First-principles data

an Mg atom inserted into amorphous SiO2 (in charge state +2, EF = (E_VBM + E_CBM)/2, averaged over the most favourable site per cell) was studied in DD-PBE0 on r2SCAN geometries (remark: not checked against measurements; a learned potential made the glass), where its solution energy (against a free Mg atom) equals -2.81 eV. Within RPBE on r2SCAN geometries, a W atom occupying a Nb lattice site in Nb4N3 (I4/mmm, tetragonal) (lowest-energy inequivalent site, rich limits bounded by the elemental phases or spontaneous vacancy formation, competing compounds not considered) (remark: not checked against measurements) is found to have a solution energy (Nb-rich, W from bulk W) of 1.29 eV and a solution energy (N-rich, W from bulk W) of -0.08 eV.